Computed values

r2SCAN + Landauer transport predicts that C solute at the (20-21)[1-210] STGB in hcp Ru (interstitial segregant, 4.18 atoms/nm² of boundary) (remark: this method missed its lab check on pure metals' clean boundaries; may not be converged) has a RA_doped − RA_clean of 0.048 fΩ m², a resistance-area product of 0.514 fΩ m², a mean electron reflection probability of 43.6 % and a Landauer G/A of 0.8480 ×10¹⁵ S/m².
r2SCAN + Landauer transport predicts that C at the Σ3 (111)[1-10] symmetric tilt grain boundary in bcc W (interstitial, 2.87 solute atoms per nm²) (remark: this method missed its lab check on pure metals' clean boundaries; the functionals differ widely on the added resistance; may not be converged) has a RA_doped − RA_clean of -0.11 fΩ m², a resistance-area product of 1.36 fΩ m², a mean electron reflection probability of 53.5 % and a Landauer G/A of 0.3928 ×10¹⁵ S/m².
PBEsol + Landauer transport predicts that F solute at the bcc Mo Σ13 (510)[001] STGB (interstitial segregant, 1.32 atoms/nm² of boundary) (remark: the same calculation in r2SCAN missed its lab check on pure metals' clean boundaries; may not be converged) has a RA_doped − RA_clean of 0.23 fΩ m², a resistance-area product of 0.790 fΩ m², a mean electron reflection probability of 50.1 % and a Landauer G/A of 0.6344 ×10¹⁵ S/m².
PBEsol + Landauer transport predicts that the Al impurity in the coherent twin boundary (Σ3 [1-10](111) symmetric tilt) of FCC Rh (on Rh sites, solute coverage 1.33 atoms/nm²) (remark: the same calculation in r2SCAN missed its lab check on pure metals' clean boundaries; may not be converged) has a RA_doped − RA_clean of 0.081 fΩ m², a resistance-area product of 0.159 fΩ m², a mean electron reflection probability of 25.9 % and a Landauer G/A of 1.630 ×10¹⁵ S/m².
LAK + Landauer transport gives N at the Σ5 (210)[001] symmetric tilt grain boundary in fcc Cu (interstitial, 1.17 solute atoms per nm²) (remark: the same calculation in r2SCAN missed its lab check on pure metals' clean boundaries) a RA_doped − RA_clean of 0.19 fΩ m², a resistance-area product of 0.336 fΩ m², a mean electron reflection probability of 28.0 % and a Landauer G/A of 0.8315 ×10¹⁵ S/m².
LAK + Landauer transport gives the Cl impurity in the coherent twin boundary (Σ3 [1-10](111) symmetric tilt) of FCC Ir (on Ir sites, solute coverage 1.3 atoms/nm²) (remark: the same calculation in r2SCAN missed its lab check on pure metals' clean boundaries; may not be converged) a RA_doped − RA_clean of 0.105 fΩ m², a resistance-area product of 0.204 fΩ m², a mean electron reflection probability of 27.5 % and a Landauer G/A of 1.347 ×10¹⁵ S/m².
PBEsol + Landauer transport predicts that an N interstitial at the Σ3 (111)[1-10] symmetric tilt grain boundary of CsCl-type RuAl (1.62 solute atoms/nm²) (remark: the same calculation in r2SCAN missed its lab check on pure metals' clean boundaries; the solute hardly binds there; the solute's site lies off the boundary plane; may not be converged) has a RA_doped − RA_clean of -0.22 fΩ m², a resistance-area product of 1.28 fΩ m², a mean electron reflection probability of 63.9 % and a Landauer G/A of 0.4997 ×10¹⁵ S/m².
r2SCAN + Landauer transport predicts that sulfur replacing nickel at a Σ5 (210)[001] symmetrical tilt boundary in CsCl-structured NiAl (5.45 solute atoms/nm²) (remark: this method missed its lab check on pure metals' clean boundaries; the solute changed the boundary's structure; may not be converged) has a RA_doped − RA_clean of 1.06 fΩ m², a resistance-area product of 1.88 fΩ m², a mean electron reflection probability of 65.6 % and a Landauer G/A of 0.3496 ×10¹⁵ S/m².